Computed values

formula & symmetry & case & method & remark & result \\
\hline
gaseous MoOF3 & - & name: trifluorooxomolybdenum & ωB97M-V without VV10//ωB97X-D3(BJ) & not checked against measurements & mean static electronic polarisability 5.90 Å^3 \\
Si & - & substitutional rhenium, minimum-energy configuration at every charge state & HSE06 & - & isotropic elastic dipole in charge state +1 with the Fermi level at the VBM (positive for lattice expansion) 2.1 eV \\
monoclinic GaInO$_4$Zn & P2/m & substitutional antimony on the gallium site, no cation disorder, net spin moment per supercell 1 μB in charge state +1 and 0 μB in charge state 0 & DD-r2SCAN & one charge is never the lowest (negative U); from an extrapolated curve; such barriers missed their lab check, and real ones can be far lower & classical hole trapping barrier from configuration-coordinate potential energy curves, defect charge 0 before capture 0.94 eV \\
bare Mo(110) & - & reaction NH3 → NH2* + H*, 1.12 nm² cell, gas at 10 Pa & transition-state theory on r2SCAN+rVV10 & this method missed its lab check on sticking probabilities & Arrhenius activation energy E$_a$ with the adsorbed state as initial state, T = 250 °C 0.60 eV; log10(A / s⁻¹) for the reaction from the adsorbed state at 250 °C 11.8; log10 of the rate constant from the adsorbed state in s⁻¹ at 250 °C 6.1; log10 of the backward rate constant (s⁻¹) at 250 °C -3.1; log10 of the reaction probability per impingement at T = 250 °C 0.0 \\
β-N$_4$Si$_3$ & - & substitutional carbon on the silicon site adjacent to the hydrogen interstitial, minimum-energy configuration at every charge state & DD-r2SCAN & not checked against measurements & lowest eigenvalue of the elastic dipole tensor in charge state -1, with the Fermi level at the VBM (positive for lattice expansion) -16.5 eV; P$_2$ (principal elastic dipole components ordered P$_1$ ≤ P$_2$ ≤ P$_3$, positive = expansive), q = -1, E$_F$ = E$_{VBM}$ -5.0 eV; highest elastic dipole principal value for the defect with charge -1, Fermi level at the top of the valence band (expansion positive) 4.9 eV \\
α-GeSe & Pnma & ruthenium interstitial & G0W0@r2SCAN + r2SCAN+rVV10 relaxation energies & a lower state may be missing; less sure for a partly filled d or f shell; a charge may not be stable; not converged with the cell's size; not checked against measurements & transition level ε(0/−) measured from the VBM 0.92 eV; transition level ε(−/2−) measured from the VBM 0.99 eV \\
dried a-SiO$_2$ substrate with strained Si exposed at the surface and free OH at 1.4 groups/nm² & - & reaction Ru(tmm)(CO)3 → Ru(tmm)(CO)2* + CO (Ru(tmm)(CO)3 = tricarbonyl(trimethylenemethane)ruthenium), 1.45 nm² supercell, gas pressure 10 Pa & transition-state theory on HSE06-D3(BJ)//r2SCAN+rVV10 & r2SCAN+rVV10 missed its lab check on sticking probabilities; a lower path may exist; one patch of a glass that a learned potential made; the slab has a lower form; with estimated vibrations & log10 of the rate constant from the adsorbed state in s⁻¹ at 250 °C -5.4 \\
decomposition of surface-bound CO to atomic C and O on the silicon-terminated (10$\bar{1}$2) facet of NbSi$_2$ & - & - & harmonic transition-state theory on RPBE//rev-vdW-DF2 & the surface itself rearranges & log10(k$_{rev}$/s⁻¹) at 300 °C, per site at unit coverages -4.1 \\